Simulation summary

[ωB97M-V without VV10//ωB97X-D3(BJ)] gaseous GaMe3(NMe3), name: trimethyl(trimethylamine)gallium: dipole moment = 4.19 D